DFT results

compound	space group	theory	result
orthorhombic Lu₂Sc₇Cl₁₁	No. 38	r²SCAN	maximum on-site magnetic moment 0.28 μ_B; magnetisation μ_0M 0.01 T; abs((N_↑ − N_↓)/(N_↑ + N_↓)) at E_F 19 %; energy by which FM order is favored over the best competing order 0.0 meV per magnetic atom
orthorhombic TaMnFe	No. 74	r²SCAN	maximum on-site magnetic moment 2.34 μ_B; magnetisation μ_0M 1.07 T; abs((N_↑ − N_↓)/(N_↑ + N_↓)) at E_F 3 %; energy by which FM order is favored over the best competing order 63 meV per magnetic atom
TiFeCo2	P4/mmm	r²SCAN	maximum on-site magnetic moment 3.15 μ_B; magnetisation μ_0M 1.34 T; abs((N_↑ − N_↓)/(N_↑ + N_↓)) at E_F 38 %; energy by which FM order is favored over the best competing order 32 meV per magnetic atom
hexagonal U₃Ir₃In₃H₂	No. 189	r²SCAN	maximum on-site magnetic moment 1.89 μ_B; magnetisation μ_0M 0.00 T; abs((N_↑ − N_↓)/(N_↑ + N_↓)) at E_F 0.0 %; energy by which FM order is favored over the best competing order -15.5 meV per magnetic atom
orthorhombic gadolinium orthochromite (GdCrO₃)	No. 62	r²SCAN	maximum on-site magnetic moment 6.85 μ_B; magnetisation μ_0M 0.00 T; energy by which FM order is favored over the best competing order -31 meV per magnetic atom
rhombohedral Hg₄MnSe₅	No. 160	r2SCAN+rVV10	maximum on-site magnetic moment 4.28 μ_B; magnetisation μ_0M 0.00 T; abs((N_↑ − N_↓)/(N_↑ + N_↓)) at E_F 0.0 %; energy by which FM order is favored over the best competing order -79 meV per magnetic atom
CrO(AsO4)	P4/n	r2SCAN+U	maximum on-site magnetic moment 0.83 μ_B; magnetisation μ_0M 0.14 T; energy by which FM order is favored over the best competing order 1 meV per magnetic atom
monoclinic Li₂AlCrS₄	No. 13	PBE	maximum on-site magnetic moment 2.60 μ_B; magnetisation μ_0M 0.00 T; energy by which FM order is favored over the best competing order -19 meV per magnetic atom